First-principles data

Compound & Symmetry & Case & lab value & Functional & Remark & Theoretical energy band gap [eV] \\
\hline
In4N3P & Pm & - & - & DFT (LDA) & - & 0.00 \\
BiCaS2Br & C2/m & +2% biaxial strain in the (010) plane & - & DFT (LDA) & - & 1.82 \\
Pd2Mg3Ca2 & C2/m & +2% biaxial strain in the (001) plane, other dimensions held & - & hybrid DFT (HSE06) & - & 0.00 \\
SnGe & F-43m & at 1.5 GPa & - & hybrid DFT (HSE06) & doubtful & 0.21 \\
Zn2LuSrSi2 & P-3m1 & on the lattice of SrLaZn2Si2 & - & optB88-vdW & - & 0.00 \\
RhPb2 & I4/mcm & on the lattice of RhSn2 & unstrained RhPb2 (C16, I4/mcm): band gap = 0 eV (a metal, no gap) & hybrid DFT (HSE06) & - & 0.00 \\
B2NP & R3m & - & - & HISS & - & 1.40 \\
ordered LuHf0.5Zr0.5NO2 & C2 & - & - & hybrid DFT (HSE06) & - & 3.65 \\
ordered ZnS0.5Se0.5 & P-4m2 & - & - & DD-RSH-CAM & - & 3.42 \\
SnGaV4C2 & P-6m2 & on the lattice of V4GaGeC2 & - & hybrid DFT (HSE06) & - & 0.00 \\
TiWC2 & R-3m & - & - & r2SCAN+SOC & - & 0.00 \\
CuSrGe & P-6m2 & - & - & HISS & - & 0.00 \\
AuLi2As & P63/mmc & - & - & hybrid DFT (HSE06) & - & 0.00 \\
ordered Cd0.25Hg0.25Zn0.5Te & P-42m & - & - & GW (G₀W₀@PBEsol) & - & 1.04 \\
TiPdGe & F-43m & -0.75% biaxial strain in the (110) plane & - & revPBE0 & - & 1.61 \\
Al4NbZr & F-43m & -0.5% biaxial strain in the (001) plane & - & MS0 & - & 0.00 \\